DFT results

r2SCAN with semicore states gives the 24 In atoms in amorphous InGaZnO4 with a low mass density of 5.53 g cm⁻³ (defect-free, melt-quenched sample 5) (remark: such values missed their lab check, which had only other elements; a learned potential made the glass) an average absolute nuclear quadrupole coupling constant C_Q of ¹¹⁵In across all sites of 218 MHz, a ¹¹⁵In QCC C_Q (mean magnitude over the 12 atoms with an oxygen coordination number of 5) of 242 MHz and a ¹¹⁵In QCC C_Q (mean magnitude over the 11 atoms with an oxygen coordination number of 6) of 186 MHz.

r2SCAN+rVV10 gives one H2O molecule in hydrogenated amorphous silicon carbonitride (SiCN:H) with 21% H (modelled as Si46N32C26H28) (at one cell's lowest site, centred 2.14 Å from the nearest atom of the undisturbed glass, closest contact H to N 2.00 Å) (remark: not checked against measurements; the glass is a bond-switching model; for the intact gas, which may also react with the glass) an incorporation energy E_inc (free-gas reference, negative means bound) of -0.76 eV and a ΔZPE of dissolution of 0.08 eV.

r2SCAN+rVV10 gives the etch step (*O)3Si(CH3) + HF(g) + H2O(g) → (*O)3SiF + CH4(g) + H2O(g) (HF replacing CH3, with H2O as the proton's relay) on amorphous SiO2 with 4.1 Si-CH3 per nm² (at the Si that starts bonded to O at 1.61, O at 1.64, O at 1.66 and C at 1.84 Å, whose 1.84 Å bond breaks, 1.45 nm² cell) (remark: one patch of a glass that a learned potential made; one site of one small amorphous model) a Si-F distance at the transition state (a bond that the reaction forms) of 1.73 Å, a O-H distance at the transition state (a bond that the reaction forms) of 1.02 Å, a C-H distance at the transition state (a bond that the reaction forms) of 1.49 Å, a scissile F–H bond length in the transition structure of 1.50 angstrom, a scissile O–H bond length in the transition structure of 1.12 angstrom and a scissile Si–C bond length in the transition structure of 2.11 angstrom.

DFT-PBEsol predicts that yttrium- and scandium-doped Pca2_1 ZrO2 with the two dopants on 6.25% and 6.25% of the cation sites respectively and 3.12% of the O sites vacant for charge compensation (cell relaxed to zero stress, single Zr28Y2Sc2O62 SQS, all units switched together through Pbcm, oxygen penetrating the cation planes) (remark: the same calculation in r2SCAN+rVV10 missed its lab check; a more distorted form of the stress-free polar phase is lower; real films switch at far lower fields) has an E_c,int from the path's maximum slope, forward direction of 17.3 MV/cm and a backward intrinsic coercive field (maximum-slope estimate from the switching path) of 17.2 MV/cm.

transition-state theory on PBEsol predicts that a single adatom of Cu on Ru(0001) with one quarter of its top-layer sites taken by Cr (remark: not checked against measurements; the added element's arrangement is assumed; only a scale, as the barrier is under 3 kT) has an adatom hop rate per path along the easy diffusion direction at 400 °C of 1.5e+11 s⁻¹.

optB88-vdW//rev-vdW-DF2 gives the loss of one H atom from adsorbed SiH2F to the Mo(110) surface, leaving SiHF* and H* (remark: the same calculation in rev-vdW-DF2 missed its lab check) an E_TS − E_IS, with the adsorbed reactant as initial state of 0.14 eV.

ωB97M-V//ωB97X-D3(BJ) gives the gas-phase dissociation SnH3Ph⁺ → SnH3⁺ + Ph (remark: not checked against measurements) a fragmentation energy at 0 K of 2.03 eV.

DFT-HSE06 gives Si replacing P in zinc-blende gallium phosphide a shortest Si–Ga bond length, q = 0 of 2.35 angstrom and an off-center displacement of Si (charge state 0) of 0.03 angstrom.